At the rVV10 level, the neutral vanadium vacancy (Vac(V)) (6-fold site) in trigonal WVS3Te (P3m1) (36 atoms/cell) shows a mean radial displacement of the defect's first coordination shell (positive outward) of 0.400 Å and a maximum atomic displacement in the host lattice of 1.038 Å.
According to DFT-PBEsol, monoclinic Co2PdAu6 (C2/m) has an E_f of 0.15 eV/atom.
At the DFT-r2SCAN level, Sb substituting for N (site 4 of 6) in AlB2N3 (Pm) (1 in 36) shows a cell length a of 4.983 Å, a lattice parameter b of 2.751 Å, a lattice constant c of 6.722 Å, an average of the 4 shortest interatomic distances from the doping site of 2.148 Å and a relative change in volume per atom of 4.690 %.
At the optB86b-vdW level, a tetragonal Ti2PdSi2(100) slab (P4/mbm) (9.3 Å thin film) shows an electron work function of 3.92 eV.